- monoclinic O2Zr, O vacancy defect paired with substitutional Cl on the O site, charge -2, spin 1/2, on the O site with 4 Zr at a mean 2.21 Å and the O site with 3 Zr at a mean 2.09 Å, about C1 symmetry, nucleus: Zr with 6 O at 2.10 to 2.30 Å, with the most spin: PBEsol on HSE06 geometries (remark: hardly checked against measurements for such a metal; the orbital term is left out, and may be large; the isotropic part lacks core polarization) axial ⁹¹Zr hyperfine coupling b (A∥ = a + 2b) 5.21 MHz